{"compound": "monoclinic WMo2S2Se4", "space_group": "Cm", "method": "PET-OMAD-S+D3(BJ) (machine-learned potential)", "volume [Å3/atom]": 17.9}
{"compound": "tetragonal Sr2YRuO6 (strontium yttrium ruthenate)", "space_group": "P4/mmm", "method": "r2SCAN meta-GGA", "remark": "doubtful", "average DOS within approximately ±0.2 eV of the Fermi level [states/eV per atom]": 0.197, "spin polarisation in the vicinity of the Fermi level [%]": -5.32}
{"compound": "triclinic Pd2Si5GeP4", "space_group": "P1", "system": "under uniaxial strain of -1.5% in the [010] direction", "method": "DFT (PBEsol)", "calculated energy band gap [eV]": 0.00}
{"compound": "tetragonal KScPb2O6", "space_group": "P4/mmm", "system": "at a pressure of 6 GPa", "method": "rSCAN", "average DOS within approximately ±0.2 eV of the Fermi level [states/eV per atom]": 0.105}
{"compound": "thiourea (CH4N2S)", "space_group": "Pnma", "system": "under uniaxial strain of +2.4% in the [001] direction", "method": "HSE06+BSE", "ground-state direct-exciton binding energy [eV]": 1.550, "lowest dipole-allowed exciton energy [eV]": 3.718, "589 nm refractive index with excitonic contributions included": 1.969}
{"compound": "triclinic MgGa2SSe3", "space_group": "P1", "system": "under uniaxial strain of +1% in the [001] direction", "method": "SCAN", "calculated energy band gap [eV]": 2.54}
{"compound": "monoclinic Al2SSe2", "space_group": "Cc", "method": "DFT (PBEsol)", "volume [Å3/atom]": 23.6}
{"compound": "orthorhombic In3GaN2As2", "space_group": "Pmm2", "method": "r2SCAN meta-GGA", "density [g/cm³]": 6.122, "mean nearest-neighbour (NN) spacing [Å]": 2.244, "unit-cell edge length a [Å]": 3.779, "b-axis lattice constant [Å]": 7.785, "cell length c [Å]": 5.458, "mean distance d_avg of the 2 nearest atoms from the Ga site [Å]": 2.128}
{"compound": "Na2Ba2UO2S4", "space_group": "P-1", "system": "+1.2% uniaxial strain along [001]", "method": "HSE06 hybrid DFT", "calculated minimum direct band gap [eV]": 2.763, "reciprocal of the direction-averaged inverse hole effective mass [mₑ]": 1.744}
{"compound": "trigonal Na2MnF6", "space_group": "P-31m", "system": "magnetic moments reversed on every other (11-20) plane", "method": "r2SCAN+rVV10", "volume [Å3/atom]": 12.0}
{"compound": "Sb3GaPAs3", "space_group": "Cm", "method": "r2SCAN meta-GGA", "remark": "doubtful: it includes the strain energy of another functional's geometry", "enthalpy of formation [eV/atom]": 0.07}
{"compound": "MnRu2Zn", "space_group": "R-3m", "method": "MACE-MPA-0 (machine-learned potential)", "volume [Å3/atom]": 13.5}
{"compound": "monoclinic NiN4H6O4", "space_group": "C2/m", "method": "r2SCAN+rVV10", "average electron effective mass [mₑ]": 2.77}
{"compound": "rhombohedral PbFeC2O6", "space_group": "R-3m", "method": "r2SCAN meta-GGA", "maximum spin magnetic moment on a single atom [μ_B]": 3.663}
{"compound": "rhombohedral TiTa2CrN4", "space_group": "R3m", "method": "PET-OMat-S (machine-learned potential)", "arithmetic mean of the Voigt and Reuss shear moduli [GPa]": 95.94, "Young's modulus (Voigt–Reuss–Hill average) [GPa]": 254.2, "stiffness matrix element C11 [GPa]": 353.8, "stiffness matrix element C12 [GPa]": 130.0, "stiffness matrix element C13 [GPa]": 221.1, "stiffness matrix element C33 [GPa]": 344.0}
{"compound": "monoclinic ordered In0.5Al0.5S", "space_group": "C2/c", "system": "keeping the InAlSe2 lattice", "method": "HSE06 hybrid DFT", "calculated energy band gap [eV]": 1.22}